DFT results

(11$\bar{2}$0) NaFeO$_{6}$I surface (P312), 5.0 Å film; r2SCAN+rVV10; theoretical energy band gap: 1.33 eV
(0 1 0) CuGe$_{2}$As$_{3}$ surface (Imm2), 5.9 Å film; HSE06; theoretical energy band gap: 0.00 eV